[PBE0-D3(BJ)//ωB97X-D3(BJ)] gas-phase ion-pair formation e⁻ + BCl2(NMe2) → BCl2⁺ + NMe2⁻ + e⁻ (remark: not checked against measurements): thermochemical threshold energy at 0 K = 12.23 eV
[CCSD(T)//ωB97X-D3(BJ)] H-atom loss on electron ionization of gaseous TaH2Cl (products: TaHCl⁺ + H + 2 e⁻) (remark: not checked against measurements): thermochemical threshold energy at 0 K = 10.70 eV
[CCSD(T)//ωB97X-D3(BJ)] dissociative attachment process e + S2F2 → F + SSF⁻ in the gas phase, parent molecule: disulfur difluoride (remark: not checked against measurements): thermochemical threshold energy at 0 K = 1.11 eV
[PBE0-D3(BJ)//ωB97X-D3(BJ)] gas-phase ion-pair formation e⁻ + Ge(OH)(acac) → Ge(OH)⁺ + acac⁻ + e⁻, acac: acetylacetonato (remark: not checked against measurements): thermochemical threshold energy at 0 K = 8.23 eV
[PBE0-D3(BJ)//ωB97X-D3(BJ)] gas-phase dissociative electron attachment e⁻ + SnH3(OSiMe3) → SnH3 + OSiMe3⁻ (remark: not checked against measurements): thermochemical threshold energy at 0 K = 1.14 eV
[r2SCAN-D4//ωB97X-D3(BJ)] gas-phase dissociative electron attachment e⁻ + ZnMeEt → ZnEt⁻ + CH3 (remark: not checked against measurements): thermochemical threshold energy at 0 K = 2.18 eV
[r2SCAN-D4//ωB97X-D3(BJ)] the gas-phase ion-pair formation e⁻ + GaH2(NiPr2) → GaH2⁻ + NiPr2⁺ (rearranged) + e⁻ (remark: not checked against measurements): thermochemical threshold energy at 0 K = 7.31 eV
[r2SCAN-D4//ωB97X-D3(BJ)] gas-phase dissociative electron attachment e⁻ + MoCl5(SMe) → MoCl4(SMe) + Cl⁻ (remark: not checked against measurements): thermochemical threshold energy at 0 K = -2.33 eV
[B2GP-PLYP-D3(BJ)//ωB97X-D3(BJ)] the gas-phase dissociative ionization e⁻ + MoFCl5 → MoFCl4⁺ + Cl + 2 e⁻ (remark: not checked against measurements): thermochemical threshold energy at 0 K = 10.65 eV
[B2GP-PLYP-D3(BJ)//ωB97X-D3(BJ)] gas-phase dissociative ionization e⁻ + BMe(NMe2)2 → B(NMe2)2 + CH3⁺ + 2 e⁻ (remark: not checked against measurements): thermochemical threshold energy at 0 K = 13.95 eV
[CCSD(T)//ωB97X-D3(BJ)] gas-phase dissociative electron attachment e⁻ + dmp → (CH3)2NCH2CHCH2 + H⁻, parent molecule: 3-dimethylaminopropyl radical (remark: not checked against measurements): thermochemical threshold energy at 0 K = 0.65 eV
[B2GP-PLYP-D3(BJ)//ωB97X-D3(BJ)] electron-induced heterolytic cleavage of gas-phase PbBr into the Pb cation and the Br anion (remark: not checked against measurements): thermochemical threshold energy at 0 K = 6.59 eV